Calculated properties

r2SCAN+rVV10 run on monoclinic Hf0.5Zr0.5O2, space group P21/c, with Ti substituted on 12.5% of the cation sublattice, unstressed, disorder represented by a single Hf14Zr14Ti4O64 quasirandom cell finished: effective coordination number of Ti = 6.0, mean bond length of Ti = 2.017 Å, effective coordination number of Hf = 6.8, mean bond length of Hf = 2.124 Å, effective coordination number of Zr = 6.7, mean bond length of Zr = 2.134 Å
r2SCAN+rVV10 run on antipolar ZrO2, orthorhombic, SG 61 (Pbca), in-plane lattice fixed to the polar phase's (111) plane at +1% biaxial strain, most stable orientation of this phase (remark: not checked against measurements) finished: shortest edge of the pseudocubic cell = 5.064 Å, middle edge of the pseudocubic cell = 5.103 Å, longest edge of the pseudocubic cell = 5.286 Å
r2SCAN+rVV10 run on pristine copper (111) substrate, Si atom (in Br3Si; bonded to 3 Br, and to 3 Cu of the surface) of reacted SiBr4 (split into Br3Si (on Cu) and Br (on Cu)), coverage 1.14 × 10¹⁴ cm⁻² (remark: other products may be lower) finished: shortest bond length Si-Br = 2.25 Å, longest bond length Si-Br = 2.36 Å, shortest bond length Si-Cu (to the surface) = 2.36 Å, longest bond length Si-Cu (to the surface) = 2.57 Å, height above the adsorbate-free surface's top heavy atom = 2.0 Å
LAK on r2SCAN geometries run on a-InGaZnO4 at a low density of 5.24 g/cm³, O atom (bonded to 1 In, 1 Ga and 1 Zn; 2.84 Å from the defect) at an O vacancy holding one H (charge +1; as H on metal; the missing O was bonded to 1 In, 1 Ga and 1 Zn; nearest metals Zn at 1.9 Å, In at 2.2 Å, Zn at 2.7 Å, Ga at 2.9 Å and In at 3.2 Å) (remark: such values missed their lab check; a learned potential made the glass) finished: quadrupole coupling C_Q of ¹⁷O = 4.98 MHz
r2SCAN on HSE06 geometries run on zincblende gallium arsenide (F-43m), v_Ga, charge -2, spin 1/2, about C3v symmetry, nucleus: Ga with 4 As at 2.45 to 2.46 Å, 6.21 Å from the atom with the most spin, mean of 3 alike (remark: sensitive to the k-mesh; the isotropic part lacks core polarization; in a test radical the isotropic part was over 25% off the all-electron value) finished: isotropic ⁶⁹Ga hyperfine coupling a = 4.70 MHz, axial ⁶⁹Ga hyperfine coupling b (A∥ = a + 2b) = 2.74 MHz
LAK on r2SCAN geometries run on amorphous In-Zn oxide (In:Zn = 1:1), O atom (bonded to 4 In; 2.48 Å from the defect) at an O vacancy holding two H (charge +2; as one H on metal and a hydroxyl; the missing O was bonded to 4 In; nearest metals In at 1.9 Å, In at 2.2 Å, In at 2.3 Å, In at 2.3 Å and Zn at 3.5 Å) (remark: such values missed their lab check; a learned potential made the glass) finished: quadrupole coupling C_Q of ¹⁷O = -1.77 MHz
ωB97M-V//ωB97X-D3(BJ) run on gaseous B(SiH3)Cl2, name: dichloro(silyl)borane finished: change in the cation's energy on relaxing from the neutral's geometry = -0.84 eV, change in the anion's energy on relaxing from the neutral's geometry = -0.35 eV
scalar-relativistic r2SCAN run on an isolated pair of neutral B and Rb atoms, lowest electronic state found, relative to the separate atoms (remark: not checked against measurements) finished: interaction energy (1.5 Å apart) = 5.937 eV, interaction energy (1.6 Å apart) = 4.040 eV, interaction energy (1.8 Å apart) = 1.659 eV, interaction energy (2 Å apart) = 0.305 eV, interaction energy (2.2 Å apart) = -0.462 eV, interaction energy (2.4 Å apart) = -0.850 eV
r2SCAN-D4//ωB97X-D3(BJ) run on the gas-phase dissociation AlMeF2 → AlF2 + CH3 (remark: not checked against measurements) finished: bond dissociation energy at 0 K = 3.35 eV
scalar-relativistic r2SCAN run on isolated neutral Cr–Rb atom pair, lowest-lying state found, taken as positive with the positive pole at Rb finished: dipole moment (0.25 Å apart) = 0.56 D, dipole moment (0.3 Å apart) = 1.46 D, dipole moment (0.35 Å apart) = 2.25 D, dipole moment (0.4 Å apart) = 2.18 D, dipole moment (0.45 Å apart) = 2.07 D, dipole moment (0.5 Å apart) = 0.49 D
LAK + Boltzmann transport with a constant mean free path run on niobium trisulfide-HP (P21/m), crystal structure from r2SCAN, cell edges b, a, c in order of increasing length (remark: the same calculation in r2SCAN missed its lab check; without dispersion, so weakly bound layers or chains may lie too far apart; a component's sign depends on the scattering that is assumed; so anisotropic that a polycrystal's value can lie far from the mean; numerically unsure, as it hardly conducts in one direction) finished: ordinary weak-field Hall coefficient at 295 K (negative if electron-like) (averaged over directions) = -16.3 ×10⁻¹⁰ m³/C
HSE06 (relaxed in HSE06) run on one F atom replacing one O atom in amorphous In-Ga-Zn oxide (In:Ga:Zn atomic ratio 1:3:2), O site, d(O–Ga) = 1.84, 1.85 Å and d(O–Zn) = 1.99 Å in the pristine structure, EF = E_CBM, chemical potentials from ½F2 and ½O2 (remark: a learned potential made the glass; not checked against measurements; one site in one model) finished: formation energy (charge +1) = 0.09 eV